Computed values

| compound | space group | method | result |
|---|---|---|---|
| ScPtNS | P4/mmm | PET-OMat-S (machine-learned potential) | K_0 155 GPa |
| Ba₃O₉W₂ | R-3m | GGA-PBEsol | formation enthalpy -2.8 eV/atom |